Computed values

Task: estimate the PBEsol+DMFT result for TaCo2 [Fd-3m] (+1.5% biaxial strain in the (001) plane, other dimensions held).
Answer: calculated band gap 0.00 eV

Q: What does MS-B86bl give for rhombohedral Sr₂ZnGa [R3m, No. 160]?
A: The calculated band gap is 0.00 eV.